Simulation summary

r2SCAN meta-GGA run on MnNb3Se6 (P6322) finished: magnetic moment = 0.43 μ_B/atom
r2SCAN+rVV10 run on Te3Se3 (R3) finished: magnetic moment = 0.00 μ_B/atom
r2SCAN+U run on Ti2Si2O7 (C2/m) finished: magnetic moment = 0.00 μ_B/atom
r2SCAN meta-GGA run on Sc3HgO (Pm-3m) finished: magnetic moment = 0.00 μ_B/atom
r2SCAN+U run on MnTi2O5 (P-1, #2) finished: magnetic moment = 0.00 μ_B/atom
r2SCAN+rVV10 run on ZnSn4Te5 (P3m1, #156) finished: magnetic moment = 0.00 μ_B/atom
r2SCAN meta-GGA run on V2O3 (Pbcn, #60) finished: magnetic moment = 0.80 μ_B/atom
r2SCAN meta-GGA run on Pd2B (Fm-3m, #225) finished: magnetic moment = 0.00 μ_B/atom
r2SCAN meta-GGA run on SnW3O9 (P6/mmm, #191) finished: magnetic moment = 0.00 μ_B/atom
r2SCAN meta-GGA run on NaN3 (R-3m, #166) finished: magnetic moment = 0.00 μ_B/atom
r2SCAN meta-GGA run on MgGe (Cmcm, #63) finished: magnetic moment = 0.00 μ_B/atom
r2SCAN meta-GGA run on AlTi3V2N3 (P4/mmm, #123) finished: magnetic moment = 0.00 μ_B/atom
r2SCAN+U run on Ti6IrNbO16 (C2, #5) finished: magnetic moment = 0.00 μ_B/atom
r2SCAN0 run on Ba2SiO4 (P213, #198) finished: magnetic moment = 0.00 μ_B/atom
r2SCAN meta-GGA run on CsBa5Ta4Nb2O18 (P-6m2) finished: magnetic moment = 0.00 μ_B/atom
BEEF-vdW run on BaReOs3Si4 (Cm) finished: magnetic moment = 0.00 μ_B/atom
r2SCAN meta-GGA run on Fe3CoAs4 (Pm, #6) (remark: the magnetic order is undecided) finished: magnetic moment = 0.00 μ_B/atom
r2SCAN meta-GGA run on LaGeAsO6 (P-6c2, #188) finished: magnetic moment = 0.00 μ_B/atom
r2SCAN meta-GGA run on LaIr2B2 (Fddd, #70) finished: magnetic moment = 0.00 μ_B/atom
r2SCAN meta-GGA run on ordered Hf0.5Ti0.5NiGe (P-4m2, #115) finished: magnetic moment = 0.00 μ_B/atom
r2SCAN+rVV10 run on Rb8In27Sb19 (R3, #146) finished: magnetic moment = 0.00 μ_B/atom
HSE06 hybrid DFT run on BeS2 (Pa-3) finished: magnetic moment = 0.00 μ_B/atom
HSE06 hybrid DFT run on Mg18O17(O2) (P-3m1, #164) finished: magnetic moment = 0.00 μ_B/atom
HSE06 hybrid DFT run on Cu2CdBS3Br (Pmn21) finished: magnetic moment = 0.00 μ_B/atom
r2SCAN meta-GGA run on CoZn3 (P63/mmc) finished: magnetic moment = 0.00 μ_B/atom
r2SCAN+rVV10 run on YTc2Si2 (I4/mmm, #139) (remark: the magnetic order is undecided) finished: magnetic moment = 0.09 μ_B/atom
r2SCAN meta-GGA run on ordered Sr0.5Ca0.5VO3 (Pmn21, #31) (remark: the magnetic order is undecided) finished: magnetic moment = 0.20 μ_B/atom
r2SCAN meta-GGA run on Fe4Ni3Cu (I4/mmm) finished: magnetic moment = 1.69 μ_B/atom
r2SCAN meta-GGA run on Pr3HfAs2F7 (R3m) (remark: 4f moments left out) finished: magnetic moment = 0.00 μ_B/atom
r2SCAN meta-GGA run on LiRu7N2 (R3m, #160) finished: magnetic moment = 0.00 μ_B/atom
r2SCAN meta-GGA run on Ti7N6 (R-3) finished: magnetic moment = 0.00 μ_B/atom
r2SCAN+rVV10 run on Ra2AuAs (Fm-3m) finished: magnetic moment = 0.00 μ_B/atom